DFT results

(010) CdPbAsP surface (No. 9), 12.9-Å-thick slab by r²SCAN -> electron affinity 4.7 eV